compound, space group, system, theory, result
magnesium mercury zinc telluride MgHg2Zn3Te6, "P3m1, #156", -3.6% equibiaxial strain in (10-10), DFT-HSE06, conduction-band effective mass 0.09 mₑ
C16H48Ge4Al2P2, "P-1, #2", -, r²SCAN+rVV10, formation enthalpy -0.19 eV/atom